DFT results

compound & symmetry & method & result \\
\hline
TlSc2IO8 & Cmmm & r2SCAN & mean Bader effective charge QB of Tl 1.70 e; mean Bader effective charge QB of Sc 2.16 e; mean Bader effective charge QB of I 3.73 e; mean Bader effective charge QB of O -1.22 e \\
CsAuUS3 & Cmcm & r2SCAN+rVV10 & mean Bader effective charge QB of Cs 0.82 e; mean Bader effective charge QB of Au -0.01 e; mean Bader effective charge QB of U 2.08 e; mean Bader effective charge QB of S -0.96 e \\
SrGa & P-1 & r2SCAN & mean Bader effective charge QB of Sr 1.25 e; mean Bader effective charge QB of Ga -1.25 e \\
Ge2As2Te5 & P-3m1 & r2SCAN+rVV10 & mean Bader effective charge QB of Ge 0.41 e; mean Bader effective charge QB of As 0.19 e; mean Bader effective charge QB of Te -0.24 e \\
Na3MnSiO4(BO3) & P21/m & r2SCAN+U & mean Bader effective charge QB of Na 0.89 e; mean Bader effective charge QB of Mn 2.06 e; mean Bader effective charge QB of Si 3.31 e; mean Bader effective charge QB of B 2.39 e; mean Bader effective charge QB of O -1.49 e \\
Y3CuAl3Ge2 & P-62m & r2SCAN & mean Bader effective charge QB of Y 1.56 e; mean Bader effective charge QB of Cu -1.75 e; mean Bader effective charge QB of Al 0.45 e; mean Bader effective charge QB of Ge -2.14 e \\
LaRuGa4 & Pmma & r2SCAN & mean Bader effective charge QB of La 1.41 e; mean Bader effective charge QB of Ru -1.01 e; mean Bader effective charge QB of Ga -0.10 e \\
LiTaFeGe & F-43m & r2SCAN & mean Bader effective charge QB of Li 0.82 e; mean Bader effective charge QB of Ta 0.84 e; mean Bader effective charge QB of Fe -0.85 e; mean Bader effective charge QB of Ge -0.80 e \\
Tl2CdCl2F2 & I4/mmm & r2SCAN & mean Bader effective charge QB of Tl 0.80 e; mean Bader effective charge QB of Cd 1.39 e; mean Bader effective charge QB of Cl -0.69 e; mean Bader effective charge QB of F -0.80 e \\
Cs2Cu2US4 & C2/m & r2SCAN+rVV10 & mean Bader effective charge QB of Cs 0.78 e; mean Bader effective charge QB of Cu 0.48 e; mean Bader effective charge QB of U 2.04 e; mean Bader effective charge QB of S -1.14 e \\
SrNi6Ge4 & P-6m2 & r2SCAN & mean Bader effective charge QB of Sr 1.30 e; mean Bader effective charge QB of Ni -0.13 e; mean Bader effective charge QB of Ge -0.13 e \\
Zn2GeSe4 & I-4 & r2SCAN & mean Bader effective charge QB of Zn 0.81 e; mean Bader effective charge QB of Ge 1.03 e; mean Bader effective charge QB of Se -0.66 e \\
ScZrAu2 & P4/mmm & r2SCAN & mean Bader effective charge QB of Sc 1.65 e; mean Bader effective charge QB of Zr 1.62 e; mean Bader effective charge QB of Au -1.63 e \\
ZrVMo14 & Cmmm & r2SCAN & mean Bader effective charge QB of Zr 1.15 e; mean Bader effective charge QB of V 0.70 e; mean Bader effective charge QB of Mo -0.13 e \\
La2Cu2Si3 & Cmcm & r2SCAN & mean Bader effective charge QB of La 1.42 e; mean Bader effective charge QB of Cu -0.22 e; mean Bader effective charge QB of Si -0.80 e \\
ScPd3Ga2 & P63/mmc & r2SCAN & mean Bader effective charge QB of Sc 1.70 e; mean Bader effective charge QB of Pd -0.81 e; mean Bader effective charge QB of Ga 0.36 e \\